a-SiO2 with 4.1 surface OH sites per nm², band of the symmetric Si-Cl stretch of Cl bonded to Si (one mode per cell) at the reacting site after the step O-H* + Si2Cl6 → O-Si(SiCl3)Cl2* + HCl (SiCl3 = trichlorosilyl), in-plane cell area of 1.5 nm²; r²SCAN+rVV10 (remark: one small patch, and a learned potential made the glass; the product may have lower forms; less sure, as it couples to atoms that were held); relative contribution of the named vibration to the band 74 %
NH2/NH-terminated β-Si3N4(0001) (6.0 NH2 nm⁻², 6.0 NH nm⁻²), band of the Si-C stretch of CH3 bonded to Si (mixed with the rock of CH3 bonded to Si; bend of NH bonded to two Si; one mode per cell) at the reacting site after the step N-H* + SiMe3Cl → N-SiMe3* + HCl, in-plane cell area of 1.5 nm²; r²SCAN+rVV10 (remark: the product may have lower forms; less sure, as it couples to atoms that were held); relative contribution of the named vibration to the band 29 %
hydroxylated α-Al2O3(0001) with a bridging OH density of 15.3 nm⁻², band of the rock of CH3 bonded to C (the higher in wavenumber of 2 such; 3 modes per cell) at the reacting site after the step O-H* + Hf(MeCp)2Me(OMe) → O-Hf(MeCp)2(OMe)* + CH4, in-plane cell area of 1.4 nm²; r²SCAN+rVV10 (remark: the product may have lower forms); relative contribution of the named vibration to the band 54 %
H-terminated Si(111) (apart from the reaction site), band of the rock of GeH3 bonded to Si (mixed with the motion of the slab's own bonds; 2 modes per cell) at the reacting site after the step GeH4(g) → GeH3* + H* (at two neighbouring top atoms (bare Si and bare Si)), in-plane cell area of 1.2 nm²; r²SCAN+rVV10 (remark: the product may have lower forms; less sure, as it couples to atoms that were held); relative contribution of the named vibration to the band 74 %
hydroxylated (-111)-oriented monoclinic HfO2 surface with 2.3 × 10¹⁴ terminal and 2.3 × 10¹⁴ bridging OH per cm², band of the bend of OH bonded to two Hf (mixed with the skeletal bend at OH bonded to two Hf; symmetric Hf-O stretch of OH bonded to two Hf; the 5th highest in wavenumber of 5 such; 2 modes per cell) at the reacting site after the step O-H* + HfBr4 → O-HfBr3* + HBr, in-plane cell area of 1.3 nm²; r²SCAN+rVV10 (remark: the product may have lower forms; less sure, as it couples to atoms that were held); relative contribution of the named vibration to the band 40 %
NH2/H-terminated AlN(10-10) (one NH2 on each surface Al, one H on each surface N), band of the wag of NH2 bonded to Al (3 modes per cell) at the reacting site after the step N-H* + MoO2Cl2 → N-MoO2Cl* + HCl, in-plane cell area of 0.9 nm²; r²SCAN+rVV10 (remark: the product may have lower forms; less sure, as it couples to atoms that were held); relative contribution of the named vibration to the band 58 %